Simulation summary

Al2AsN (space group #8)
functional: SevenNet-l3i5 (machine-learned potential)
V/N: 15.9 Å³ per atom